First-principles data

| formula | space group | functional | remark | lowest G₀W₀-BSE excitation energy at Q = 0 [eV] |
|---|---|---|---|---|
| AgAlGeSe4 | I-4 | G0W0 with the Wannier-Mott model (from r2SCAN) | with the binding by the Wannier-Mott model | 2.74 |